{"compound": "ordered Hf0.25Zr0.75Si", "space_group": "Pmmm, #47", "method": "PBE", "DOS near EF (about ±0.2 eV) [states/eV per atom]": 0.458}
{"compound": "WC-type WN", "system": "-0.75% [11-20] uniaxial strain", "method": "LDA", "DOS near EF (about ±0.2 eV) [states/eV per atom]": 0.517, "mean magnitude of the group velocity on the Fermi surface [10⁵ m/s]": 7.037}
{"compound": "TiTaN2", "space_group": "P4/mmm", "method": "PBE", "DOS near EF (about ±0.2 eV) [states/eV per atom]": 0.466, "energy per atom referenced to the R-3m structure [meV atom⁻¹]": -4.50}
{"compound": "CuAgRh", "space_group": "P3m1, #156", "method": "PW91", "DOS near EF (about ±0.2 eV) [states/eV per atom]": 0.865}
{"compound": "HfZrNbN3", "space_group": "I4mm", "system": "+1.6% biaxial strain in the (001) plane, other dimensions held", "method": "PBEsol", "DOS near EF (about ±0.2 eV) [states/eV per atom]": 0.369, "energy difference ΔE with respect to the unstrained lattice [meV atom⁻¹]": 12.63, "average in-plane stress (σxx + σyy)/2 (tensile > 0) [GPa]": 11.09}
{"compound": "Ti", "space_group": "P6/mmm", "method": "WC", "DOS near EF (about ±0.2 eV) [states/eV per atom]": 0.965, "mean magnitude of the group velocity on the Fermi surface [10⁵ m/s]": 2.320, "energy relative to the body-centred cubic (bcc) structure [meV atom⁻¹]": -112.2}
{"compound": "B2 ScCu", "space_group": "Pm-3m, #221", "method": "PBE", "DOS near EF (about ±0.2 eV) [states/eV per atom]": 0.701, "mean magnitude of the group velocity on the Fermi surface [10⁵ m/s]": 4.818, "Hill shear modulus [GPa]": 40.71, "isotropic Young's modulus in the Voigt–Reuss–Hill (VRH) scheme [GPa]": 105.8, "elastic constant C11 [GPa]": 130.9, "elastic constant C12 [GPa]": 66.71}
{"compound": "Be5CdSb4", "space_group": "P-42m, #111", "method": "PBEsol", "remark": "doubtful", "DOS near EF (about ±0.2 eV) [states/eV per atom]": 0.182}
{"compound": "Sn3As2", "space_group": "Pn-3m, #224", "system": "keeping the Zn3As2 lattice", "method": "PBEsol", "DOS near EF (about ±0.2 eV) [states/eV per atom]": 0.306}
{"compound": "InAg4Mg3", "space_group": "R-3m, #166", "system": "under biaxial strain of -0.5% in the (0001) plane", "method": "vdW-DF2", "DOS near EF (about ±0.2 eV) [states/eV per atom]": 0.279}
{"compound": "V2N", "space_group": "P-3m1", "method": "r²SCAN", "DOS near EF (about ±0.2 eV) [states/eV per atom]": 0.570, "mean magnitude of the group velocity on the Fermi surface [10⁵ m/s]": 4.084}
{"compound": "Ga2Al2N3Sb", "space_group": "Pm", "method": "PBEsol", "DOS near EF (about ±0.2 eV) [states/eV per atom]": 0.106}
{"compound": "RuReV2", "space_group": "Fm-3m, #225", "method": "PBEsol", "DOS near EF (about ±0.2 eV) [states/eV per atom]": 0.935}
{"compound": "Si2CGe", "space_group": "Pmn21", "method": "TPSS", "DOS near EF (about ±0.2 eV) [states/eV per atom]": 0.126}
{"compound": "Ga5N2Sb3", "space_group": "Imm2, #44", "system": "pressurized to 3 GPa", "method": "LDA", "DOS near EF (about ±0.2 eV) [states/eV per atom]": 0.233}
{"compound": "PbInSi", "space_group": "P63/mmc, #194", "system": "pressurized to 1 GPa", "method": "PBE", "DOS near EF (about ±0.2 eV) [states/eV per atom]": 0.451}
{"compound": "tetragonal rutile VO2", "method": "vdW-DF-C09", "DOS near EF (about ±0.2 eV) [states/eV per atom]": 0.506, "spin polarization near EF [%]": 92.27, "max. atomic spin moment ms [μ_B]": 1.004}
{"compound": "V2AuGa", "space_group": "P4/mmm", "method": "PBEsol", "remark": "doubtful", "DOS near EF (about ±0.2 eV) [states/eV per atom]": 0.893, "mean magnitude of the group velocity on the Fermi surface [10⁵ m/s]": 2.477}
{"compound": "Ti2RuCu", "space_group": "P4mm", "method": "LDA", "DOS near EF (about ±0.2 eV) [states/eV per atom]": 0.920, "mean magnitude of the group velocity on the Fermi surface [10⁵ m/s]": 2.781}
{"compound": "L12-ordered AuFe3", "method": "WC", "DOS near EF (about ±0.2 eV) [states/eV per atom]": 0.949, "mean magnitude of the group velocity on the Fermi surface [10⁵ m/s]": 3.663, "spin polarization near EF [%]": -69.09, "max. atomic spin moment ms [μ_B]": 2.616}
{"compound": "Ga8ScCa", "space_group": "C2/m, #12", "system": "under +0.75% shear between [001] and [010]", "method": "PBE", "remark": "doubtful", "DOS near EF (about ±0.2 eV) [states/eV per atom]": 0.409}
{"compound": "GaSb", "space_group": "I-4m2, #119", "system": "pressurized to 1 GPa", "method": "r²SCAN", "DOS near EF (about ±0.2 eV) [states/eV per atom]": 0.348, "mean magnitude of the group velocity on the Fermi surface [10⁵ m/s]": 12.99}
{"compound": "Ni4GeSi3", "space_group": "R3", "system": "+1% biaxial strain in the (0001) plane", "method": "r²SCAN", "DOS near EF (about ±0.2 eV) [states/eV per atom]": 0.335}
{"compound": "TiCrCN", "space_group": "P4/mmm, #123", "method": "LAK", "remark": "not the ground state", "DOS near EF (about ±0.2 eV) [states/eV per atom]": 0.214, "mean magnitude of the group velocity on the Fermi surface [10⁵ m/s]": 3.871, "spin polarization near EF [%]": 43.39, "max. atomic spin moment ms [μ_B]": 2.445}